[SCAN+rVV10] Zr₃STe₅ in P3m1, no. 156: formation energy from the elements = -1.11 eV atom⁻¹
[PBEsol] Na2MgSnBr6 in R3: elastic constant C13 = 19.84 GPa, elastic constant C33 = 35.08 GPa, elastic constant C44 = 11.81 GPa, Poisson's ratio (Hill) = 0.334, longitudinal acoustic velocity (polycrystalline average) = 3.130 km s⁻¹, vt (polycrystal) = 1.561 km s⁻¹
[MACE-MPA-0 (machine-learned potential)] Li₂TiTeO₆ in R3, no. 146: Voigt–Reuss–Hill shear modulus = 27.23 GPa, VRH Young's modulus = 72.66 GPa, elastic constant C11 = 204.3 GPa, elastic constant C12 = 82.30 GPa, elastic constant C13 = 13.84 GPa, elastic constant C33 = 98.85 GPa
[TM] Sr₃SnSe₄ in Cmmm, no. 65 (remark: doubtful): electron band mass = 0.41 m₀
[HSE06] AuInGa₂ in P4/mmm, no. 123: volume per atom = 20.1 A^3/atom
[PBEsol] Nb₅Mo₃ in P4/mmm, no. 123, at 1.5 GPa: density of states N(E) averaged over approximately EF ± 0.2 eV = 0.719 states/eV per atom
[r²SCAN] LaPt₃Al₂ in P6/mmm, no. 191 (remark: without LO-TO splitting): maximum zone-center phonon frequency (no LO-TO splitting) = 369 cm-1
[RPA@r2SCAN] NiB₄ in R-3m, no. 166: formation energy from the elements = 0.03 eV atom⁻¹
[BEEF-vdW] HfMoPtS6 in P3m1: volume per atom = 21.8 A^3/atom
[optB88-vdW] CdLa₃O in Pm-3m, no. 221 (remark: doubtful): density of states N(E) averaged over approximately EF ± 0.2 eV = 0.677 states/eV per atom
[PBEsol] SrIrRhSe₆ in P312, no. 149: elastic constant C33 = 83.01 GPa, elastic constant C44 = 21.45 GPa, Poisson's ratio (Hill) = 0.371, longitudinal acoustic velocity (polycrystalline average) = 3.889 km s⁻¹, vt (polycrystal) = 1.764 km s⁻¹, θD from the mean sound velocity = 208.2 K
[PBEsol+D3] Mg₂Si₂P₃Bi in C2, no. 5 (remark: doubtful: it includes the strain energy of another functional's geometry): formation energy from the elements = -0.26 eV atom⁻¹